MnNiGe (F-43m) was studied in r2SCAN meta-GGA, where its largest atomic moment equals 3.54 μB, its magnetisation equals 0.91 T, its size of the spin polarisation at Fermi level equals 11 % and its lead of parallel spins over the best other order equals 116.4 meV per magnetic atom.
Fe₃AlO₄(OH)₄ (No. 6) was studied in r2SCAN+U, where its net magnetic moment equals 0.00 μB per atom.
Within DFT (PBE), K₂GeAs₂ (No. 72) is found to have a formation energy of -0.41 eV per atom.
Fe2VSi (Fm-3m) was studied in r2SCAN meta-GGA, where its formation energy equals -0.36 eV per atom.
Within HSE06 hybrid DFT, LuCuW₂O₈ (No. 2) is found to have a theoretical least direct gap of 2.51 eV.
Within DFT (PBE), HfTaMo₂ (No. 225) is found to have a density of 13.06 g/cm³, an energy above competing phases of 57 meV/atom, a cohesive energy of 6.86 eV/atom and a states at Fermi level of 1.21 per eV per atom.
Within r2SCAN meta-GGA, TaCo₂B₄ (No. 137) is found to have a shear modulus of 199 GPa and a Young's modulus of 493 GPa.
Within r2SCAN+U, CoFe₄AlO₈ (No. 12) is found to have a bipolar splitting of 0.18 eV.
Within PBEsol+DMFT at 600 K with a fixed double counting, cubic Laves phase ZrCo₂ (double counting: fixed, kelvin: 600) is found to have a magnetic ions' share of the states at the poorer edge of the gap by DMFT, taken as 0 if there is no gap or a wide band sets it of 0.0 %.
Within r2SCAN+rVV10, Th₃Bi₄ (No. 220) is found to have a formation energy of -0.82 eV per atom.
LiCrTe₂ (No. 164) was studied in r2SCAN+rVV10, where its theoretical band gap equals 0.53 eV.
Rb₂TlIn₂ (No. 139) was studied in r2SCAN+rVV10, where its formation energy equals -0.25 eV per atom.